Computed values

Formula & Case & Method & Remark & Result \\
\hline
reaction MoHCp(CO)3* → MoH(cyclo[CCHCHCHCH])(CO)3* + H* on Mo(110) precovered with 11.4 H per nm² & slab area 1.75 × 10⁻¹⁴ cm² per cell & harmonic transition-state theory on RPBE//rev-vdW-DF2 & it may split as it lands; the barrier may be far too high, as the path may not begin at the reactant's lowest pose; may be too fast, as any rise to the separated fragments isn't counted & log10 of the forward rate constant in s⁻¹ at 200 °C -5.2; log10 of the forward rate constant in s⁻¹ at 300 °C -2.0; log10 of the forward rate constant in s⁻¹ at 400 °C 0.2 \\
RhCl(CO)$_{2}$* fragmentation step giving RhCl(CO)* + CO* on an Rh(100) slab & - & harmonic transition-state theory on optB88-vdW//rev-vdW-DF2 & the same calculation in rev-vdW-DF2 missed its lab check on barriers; it probably has a faster way to split & log10 of the forward rate constant in s⁻¹ at 200 °C 12.3; log10 of the forward rate constant in s⁻¹ at 300 °C 12.4; log10 of the forward rate constant in s⁻¹ at 400 °C 12.5; log10 of the reverse rate constant in s⁻¹ at 300 °C, per site at unit coverages 9.2; reactive sticking coefficient at 300 °C (log10) 0.0 \\
step Ru(acac)2(CO)$_{2}$* → Ru(CH$_{3}$C(O)CHC(CH$_{2}$)O)(acac)(CO)$_{2}$* + H* on an Ru(10$\bar{1}$5) slab carrying 5.9 preadsorbed NH per nm² & 1.69 nm² cell, acac: acetylacetonate & harmonic transition-state theory on r²SCAN+rVV10//rev-vdW-DF2 & the same calculation in rev-vdW-DF2 missed its lab check on clean surfaces' barriers; the search may have missed a lower arrangement of the layer; may be too fast, as any rise to the separated fragments isn't counted & log10 of the forward rate constant in s⁻¹ at 200 °C 5.9; log10 of the forward rate constant in s⁻¹ at 300 °C 7.1; log10 of the forward rate constant in s⁻¹ at 400 °C 7.9; log10 γ (reaction probability per gas-phase collision with the surface, no blocking by the layer, 300 °C) 0.0 \\
reaction Ir(MeCp)(chd)* → Ir(MeCp)* + chd* on Ir(211) precovered with 7.7 NH per nm² & 1.82 nm² cell, chd: 1,3-cyclohexadiene & harmonic transition-state theory on r²SCAN+rVV10//rev-vdW-DF2 & the same calculation in rev-vdW-DF2 missed its lab check on clean surfaces' barriers; an adsorbate's ring lies on the surface, and has nearly left its metal; the barrier may be far too high, as the path may not begin at the reactant's lowest pose; a lower path may have been missed; DFT didn't follow the whole path; may be too fast, as any rise to the separated fragments isn't counted & log10 of the forward rate constant in s⁻¹ at 200 °C -8.0; log10 of the forward rate constant in s⁻¹ at 300 °C -4.1; log10 of the forward rate constant in s⁻¹ at 400 °C -1.4 \\